DFT results

Ru(PF3)5 adsorbed on Ru(0001) precovered with 7.5 O per nm², 1.59 nm² cell by rev-vdW-DF2 -> d_max(Ru-P) within the adsorbate 2.26 Å, d_max(F-P) within the adsorbate 1.60 Å